Simulation summary

## (010) surface of fluorinated β-Ga2O3, 11.6 F atoms/nm², ligand transfer F* + Al(C2H5)3 → C2H5* + AlF(C2H5)2, which hands C2H5 to a top Ga atom (originally bonded to 3 F and 2 O), simulation cell with a 1.37 nm² cross-section parallel to the surface
RPBE//r2SCAN+rVV10 results
remark: r2SCAN+rVV10 missed its lab check on barriers; a ligand has nearly transferred in the adsorbed state; the saddle may be that of another motion; the surface is metastable, as it has a lower form
ΔE‡ relative to the adsorbed state: 0.15 eV